Simulation summary

According to PBE, cubic Ta5Te4S4 (No. 216) has a volume of 26 Å³ per atom.
At the r²SCAN+rVV10 level, TlAlAs2O6 (R3) shows a volume of 14 Å³ per atom.